| Compound | Space group | Case | Theory | Lattice contribution to the thermal conductivity along a within one grain of size 100 nm [W/(m·K)] | Intragranular κ_lat along the b axis (grain size 100 nm) [W/(m·K)] | κ_L along c in a single 100 nm grain [W/(m·K)] |
|---|---|---|---|---|---|---|
| NiGaB₂O₆ | #2 | temp. 600 K | r2SCAN+U | 6.6 | 5.6 | 5.0 |
| KNaNbOF5 | Pna21 | at 300 K | r2SCAN meta-GGA | 0.83 | 0.77 | 0.82 |